DFT results

Formula  Space group  Case  Method  Remark  Result
lutetium manganese selenide (Lu2MnSe4)  I4_1/amd  -  PBEsol0  -  calculated largest Eg near the Fermi energy 2.270 eV; calculated energy of the lowest unoccupied state relative to the highest occupied state 2.270 eV; max. atomic spin moment ms 4.550 μB
CaYAgIn  F-43m  neutral Ag vacancy, 32-atom cell, from the pure elements  HSE  doubtful: it includes the strain energy of another functional's geometry  energy of formation 1.02 eV
ordered Mg0.4Zn0.6S (100) surface  Imm2  7.7-Å-thick slab  HISS  doubtful: it includes the strain energy of another functional's geometry  γ_surf 0.56 J/m²
At1 F1 Pb1  -  Ge_{Pb} defect in a sheet, substituted fraction x = 1/8  PET-MAD-S 1.6 (machine-learned potential)  -  energy of substitution 1.64 eV
HfZrO4  Pmn21  -  GGA-PBEsol  -  enthalpy of formation -3.55 eV per atom
γ-TiAl  P4/mmm  Sb substituting for Ti, 1 in 16  r²SCAN+SOC  doubtful: it includes the strain energy of another functional's geometry  energy of substitution 1.14 eV
Sc2Sb2SeS5  Pm  -  DFT-LDA  -  calculated bandgap energy 0.67 eV
NaHSe  Ama2  P substituting for Se, 1 in 16  HSE  doubtful: the result may have an error that comes from the set-up or the analysis  max. atomic spin moment ms 0.115 μB
As4 Cd2 Ge1 Sn1  I-4  neutral V_{Cd} defect (site 2 of 2), calculated in a cell of 32 atoms  HSE  -  calculated largest Eg near the Fermi energy 0.538 eV; calculated energy of the lowest unoccupied state relative to the highest occupied state 0.000 eV
In1 Sb6 Sc1 Se8 Te4  -  atomically thin sheet  r²SCAN  -  alloy formation energy referenced to the corresponding ScSb3Se4Te2 and InSb3Se4Te2 sheets 2.511 meV atom⁻¹
ordered W0.75Mo0.25  P4/nmm  -  BEEF-vdW  -  D(E) averaged from about 0.2 eV below to about 0.2 eV above EF 0.494 states/eV per atom
Mo2 S1 Se1 Te2  -  atomically thin sheet  WC  doubtful  E_vac − E_VBM 5.14 eV
magnesium cadmium zinc selenide (MgCdZn2Se4)  Cm  Sb_{Se} defect (next to 1 Cd, 1 Mg and 2 Zn), substituted fraction x = 1/16  RS-DDH  doubtful  calculated largest Eg near the Fermi energy 1.037 eV
CoTiO3  R-3  (0001) surface, 4.6 Å film  GGA-PBEsol  -  D(E) averaged from about 0.2 eV below to about 0.2 eV above EF 0.445 states/eV per atom; spin polarization near EF -100 %; max. atomic spin moment ms 2.401 μB
O6 Pb1 Ra1 Te1  P312  -  PET-MAD-S 1.6 (machine-learned potential)  -  bulk modulus 76 GPa
Ga1 In2 P2 Sb1 (100) surface  I-4m2  8.4-Å-thick slab  HSE  -  conduction band minimum below the vacuum level 3.75 eV